{"formula": "the gas-phase reaction MoOF4 + Si(OH)2(OSiH3)2 → MoO(OSi(OH)(OSiH3)2)F3 + HF", "case": "second reactant: a molecular model of a geminal silanol; surface modeled: silica", "xc": "transition-state theory with Eckart tunneling on ωB97M-V//ωB97X-D3(BJ) (ωB97X-V for some structures)", "remark": "not checked against measurements", "log10 of the ratio of reaction rate to collision rate at 100 °C in the high-pressure limit": -7.3, "log10 of the ratio of reaction rate to collision rate at 200 °C in the high-pressure limit": -7.2, "log10 of the ratio of reaction rate to collision rate at 300 °C in the high-pressure limit": -7.1, "log10 of the ratio of reaction rate to collision rate at 400 °C in the high-pressure limit": -7.0}
{"formula": "bare (0001) face of ruthenium", "case": "reaction MoO2Cl2 → MoO2Cl* + Cl* at a full inhibitor layer of (dimethylamino)trimethylsilane (bound by SiMe3(NMe2) → SiC5H14N* + ½ H2; 1.9 per nm²), less one molecule per cell,, surface cell area 1.57 nm², p = 10 Pa", "xc": "transition-state theory on optB88-vdW//r2SCAN+rVV10", "remark": "not checked against measurements; an upper limit; with estimated vibrations", "log10 γ (γ = reaction probability per collision) at 400 °C": 0.0}